First-principles data

When the recoil ejection of Ta from the surface of clean Ta(100) (kick along the outward normal to the Ta atom, which has 9 Ta-Ta bonds to the surface and is outermost, 0.87 nm² cell at 0 K, one trajectory after a recoil of 9.841 eV) is calculated with r2SCAN molecular dynamics, the kinetic energy of the Ta along the normal (at 16.53 fs) is 8.81 eV, the kinetic energy of the Ta along the normal (at 35.06 fs) is 6.83 eV, the kinetic energy of the Ta along the normal (at 52.64 fs) is 5.22 eV, the kinetic energy of the Ta along the normal (at 77.42 fs) is 3.55 eV, the kinetic energy of the Ta along the normal (at 107.81 fs) is 2.30 eV and the kinetic energy of the Ta along the normal (at 143.53 fs) is 1.49 eV.